{"compound": "Ru(0001) with 1 ML of H in fcc sites", "system": "N atom (in C6H19N2Si, which has no bond to the surface; bonded to 2 C and Si) of reacted SiMe2(NMe2)2 (turned into C6H19N2Si (with H from the slab, with no bond to the surface)), coverage 0.99 per nm²", "method": "r²SCAN+rVV10", "remark": "other products may be lower", "smallest bond length d(N–C) [Å]": 1.45, "longest N–C bond length [Å]": 1.46, "N–Si bond length [Å]": 1.69, "height relative to the topmost heavy atom of the surface before adsorption [Å]": 4.6}
{"compound": "bare MgO(100)", "system": "N atom (bonded to 2 C and Ti) of intact adsorbed Ti(NMe2)4, coverage 0.71 per nm²", "method": "r²SCAN+rVV10", "smallest bond length d(N–C) [Å]": 1.44, "longest N–C bond length [Å]": 1.45, "N–Ti bond length [Å]": 1.97, "height relative to the topmost heavy atom of the surface before adsorption [Å]": 4.5}
{"compound": "clean Si(100)-p(2×2) surface with asymmetric dimers", "system": "N atom (in C9H24HfN3; bonded to 2 C and Hf; one of 2 alike) of the adsorbed product of the step Hf(NEtMe)4 → Hf(NEtMe)3* + NEtMe*, coverage 0.85 per nm²", "method": "r²SCAN+rVV10", "remark": "the product may have lower forms", "smallest bond length d(N–C) [Å]": 1.45, "longest N–C bond length [Å]": 1.46, "N–Hf bond length [Å]": 2.00, "height relative to the topmost heavy atom of the surface before adsorption [Å]": 2.9}
{"compound": "bare α-Al2O3(0001)", "system": "N atom (in C8H24N4Ta; bonded to 2 C and Ta, and to Al of the surface; one of 2 alike) of reacted Ta(NMe2)5 (split into C8H24N4Ta (on Al and O) and C2H6N (on Al)), coverage 0.73 per nm²", "method": "r²SCAN+rVV10", "remark": "other products may be lower", "smallest bond length d(N–C) [Å]": 1.47, "longest N–C bond length [Å]": 1.48, "N–Ta bond length [Å]": 2.19, "N–Al(surf) bond length [Å]": 1.93, "height relative to the topmost heavy atom of the surface before adsorption [Å]": 2.3}
{"compound": "clean RuAl(110) surface", "system": "N atom (in C4H11NSi; bonded to 2 C and Si, and to Al of the surface) of reacted SiH3(NEt2) (split into C4H11NSi (on Al and Ru) and 2 × H (on Ru)), coverage 1.00 per nm²", "method": "r²SCAN+rVV10", "remark": "other products may be lower", "smallest bond length d(N–C) [Å]": 1.47, "longest N–C bond length [Å]": 1.49, "N–Si bond length [Å]": 1.85, "N–Al(surf) bond length [Å]": 2.15, "height relative to the topmost heavy atom of the surface before adsorption [Å]": 2.3}
{"compound": "HfO2(-111) (monoclinic, hydroxylated, 2.3 terminal OH nm⁻² + 2.3 bridging OH nm⁻²)", "system": "N atom (bonded to 2 C and Hf, and to Hf of the surface) of intact adsorbed HfCp(NMe2)3, coverage 0.76 per nm²", "method": "r²SCAN+rVV10", "smallest bond length d(N–C) [Å]": 1.48, "longest N–C bond length [Å]": 1.49, "N–Hf bond length [Å]": 2.19, "N–Hf(surf) bond length [Å]": 2.40, "height relative to the topmost heavy atom of the surface before adsorption [Å]": 0.9}
{"compound": "clean surface of InGaZnO4 in the amorphous phase", "system": "N atom (bonded to 2 C and Si, and to Zn of the surface) of intact adsorbed SiMe3(NMe2), coverage 0.86 per nm²", "method": "r²SCAN+rVV10", "remark": "one small patch, and a learned potential made the glass", "smallest bond length d(N–C) [Å]": 1.48, "longest N–C bond length [Å]": 1.49, "N–Si bond length [Å]": 1.83, "N–Zn(surf) bond length [Å]": 2.07, "height relative to the topmost heavy atom of the surface before adsorption [Å]": 0.6}
{"compound": "(101) surface of α-cristobalite SiO2 with a single-silanol density of 4.9 nm⁻²", "system": "N atom (in C6H20HfN3O3Sn; bonded to 2 C and Hf; one of 2 alike) of the adsorbed product of the step Sn-O-H* + Hf(NMe2)4 → Sn-O-Hf(NMe2)3* + HNMe2 (earlier: SnCl4 binds at O-H and loses Cl as HCl, then H2O replaces the grafted group's Cl with OH, releasing HCl (three times)), coverage 0.61 per nm²", "method": "r²SCAN+rVV10", "remark": "the product may have lower forms", "smallest bond length d(N–C) [Å]": 1.44, "longest N–C bond length [Å]": 1.46, "N–Hf bond length [Å]": 2.04, "height relative to the topmost heavy atom of the surface before adsorption [Å]": 3.5}
{"compound": "clean Si-Co-Si trilayer-terminated CoSi2(111)", "system": "N atom (bonded to 2 C and Si, and to Si of the surface; one of 2 alike) of intact adsorbed SiMe2(NMe2)2, coverage 0.91 per nm²", "method": "r²SCAN+rVV10", "smallest bond length d(N–C) [Å]": 1.49, "longest N–C bond length [Å]": 1.50, "N–Si bond length [Å]": 1.83, "N–Si(surf) bond length [Å]": 2.11, "height relative to the topmost heavy atom of the surface before adsorption [Å]": 2.1}
{"compound": "pristine Rh(111)", "system": "N atom (in C2H6N; bonded to 2 C, and to 2 Rh of the surface) of reacted Sn(NMe2)4 (split into C6H18N3Sn (on Rh) and C2H6N (on Rh)), coverage 1.01 per nm²", "method": "r²SCAN+rVV10", "remark": "other products may be lower", "smallest bond length d(N–C) [Å]": 1.46, "longest N–C bond length [Å]": 1.47, "shortest adsorbate–surface N–Rh distance [Å]": 2.07, "d_max(N–Rh) to the surface [Å]": 2.14, "height relative to the topmost heavy atom of the surface before adsorption [Å]": 1.8}
{"compound": "hydroxylated monoclinic ZrO2(-111), with 4.5 bridging OH per nm²", "system": "N atom (in C12H33HfN4; bonded to 2 C and Hf, and to Zr of the surface) of reacted Hf(NEtMe)4 (turned into C12H33HfN4 (with H from the slab, on O and Zr)), coverage 0.75 per nm²", "method": "r²SCAN+rVV10", "remark": "other products may be lower", "smallest bond length d(N–C) [Å]": 1.47, "longest N–C bond length [Å]": 1.48, "N–Hf bond length [Å]": 2.27, "N–Zr(surf) bond length [Å]": 2.37, "height relative to the topmost heavy atom of the surface before adsorption [Å]": 0.9}
{"compound": "pristine Mo(110)", "system": "N atom (in C4H12NSi; bonded to 2 C and Si, and to Mo of the surface) of reacted SiMe3(NMe2) (split into C4H12NSi (on Mo) and CH3 (on Mo)), coverage 0.89 per nm²", "method": "r²SCAN+rVV10", "remark": "other products may be lower", "smallest bond length d(N–C) [Å]": 1.46, "longest N–C bond length [Å]": 1.47, "N–Si bond length [Å]": 1.84, "N–Mo(surf) bond length [Å]": 2.27, "height relative to the topmost heavy atom of the surface before adsorption [Å]": 2.3}